Calculations on Na₂PtC₂ in P3̄m1 with r²SCAN yield a density of 4.87 g/cm³, an energy above competing phases of -6 meV/atom and a cohesive energy of 4.75 eV/atom. With r²SCAN, we obtain for TiTc₂ in I4/mmm a density of 9.23 g/cm³, an energy above competing phases of 18 meV/atom, a cohesive energy of 6.14 eV/atom and a states at Fermi level of 0.60 per eV per atom. With r²SCAN+U, we obtain for Cs₂Ba₂V₃F₁₂ in P3̄m1 a density of 5.09 g/cm³. With r²SCAN, we obtain for CaFeRhAs₂ in I4̄m2 a density of 6.42 g/cm³, an energy above competing phases of 69 meV/atom, a cohesive energy of 4.27 eV/atom and a states at Fermi level of 0.69 per eV per atom.